Computed values

* SnGeSi4 [P3m1], -0.75% uniaxial strain along [1-100]: LDA volume 22 Å³ per atom
* GaB3N2P2 [Pmm2], under an applied pressure of 8 GPa: rVV10 volume 12 Å³ per atom
* ordered Cs0.5Rb0.5H [R-3m]: PBE+SOC (remark: doubtful: it includes the strain energy of another functional's geometry) formation energy -0.3 eV per atom
* Ge4SSe3 [Pm]: LDA (remark: doubtful) hole mass (harmonic mean over directions) 0.558 m_e